According to r2SCAN + T-matrix and Boltzmann transport, substitutional Se on the C site in 3C-CSi (No. 216) (net charge +2 per defect, number density 1 x 10^20/cm^3, scattering by free charge carriers excluded) (remark: this method missed its lab check on dopants that give free carriers) has an average mass-only phonon-defect scattering rate at 2 THz of 0.44 ns⁻¹, an average mass-only phonon-defect scattering rate at 3 THz of 3.0 ns⁻¹, an average mass-only phonon-defect scattering rate at 4 THz of 15 ns⁻¹, an average mass-only phonon-defect scattering rate at 6 THz of 250 ns⁻¹, an average mass-only phonon-defect scattering rate at 8 THz of 110 ns⁻¹ and an average mass-only phonon-defect scattering rate at 12 THz of 62 ns⁻¹.